At the HSE06+BSE level, 3R-CuAlO2 (+1% (10-10) biaxial strain) shows a first bright exciton energy E_X of 3.561 eV and a n_BSE(589 nm) of 2.465.